Simulation summary

Compound & Case & Method & Remark & Shortest Br_ads–W_surf bond distance [Å] \\
\hline
HBr on clean W(110) & undissociated, 0.88 molecules/nm² & vdW-DF2 & at best metastable, as a reacted form is lower in r2SCAN+rVV10 & 3.12 \\